Computed values

[RPBE on rescaled r2SCAN geometries] Ti3SiC2 (P63/mmc), H trapped at a vacancy of C (remark: not checked against measurements): log₁₀(N_vac/N_host) for a trapped H fraction of 0.5 at T = 100 °C = -16.2, log₁₀(N_vac/N_host) for a trapped H fraction of 0.5 at T = 400 °C = -9.1, log₁₀(N_vac/N_host) for a trapped H fraction of 0.5 at T = 800 °C = -5.7
[r2SCAN meta-GGA] Ta4N5 (I4/m), bound H–vacancy pair, with the vacancy on the N site,, energetically most favorable N site (remark: not checked against measurements): log₁₀(N_vac/N_host) for a trapped H fraction of 0.5 at T = 100 °C = -20.9, log₁₀(N_vac/N_host) for a trapped H fraction of 0.5 at T = 400 °C = -11.6, log₁₀(N_vac/N_host) for a trapped H fraction of 0.5 at T = 800 °C = -7.3